Calculations on Pt₆InAl (P4/mmm) with HISS+SOC yield a calculated electronic band gap of 0.00 eV.
Calculations on O (P4₂/mnm) (pressurized to 4.5 GPa) with HSE06+D3 (remark: doubtful: two programs disagree under rVV10) yield a lattice parameter a of 4.095 Å, a mean nearest-neighbour (NN) spacing of 1.206 Å, a min. O–1NN distance of 1.206 Å, a longest center-to-vertex distance in the O coordination polyhedron of 1.206 Å and a ΔV/V0 of -30.26 %.
Calculations on WZnAl2 (I-4m2) with SevenNet-0 (machine-learned potential) yield an elastic stiffness c11 of 167.3 GPa, an elastic stiffness c12 of 192.3 GPa, an elastic stiffness c13 of 149.8 GPa, an elastic stiffness c33 of 265.6 GPa and an elastic stiffness c44 of 50.16 GPa.
With r²SCAN, we obtain for Ba₄Ag₂AsP (P2/m) a calculated density of 4.584 g/cm³, a mean nearest-neighbour (NN) spacing of 3.311 Å, a lattice parameter a of 8.257 Å, a unit-cell edge length b of 4.765 Å, a lattice parameter c of 8.478 Å and a conventional unit-cell parameter β of 108.9 degrees.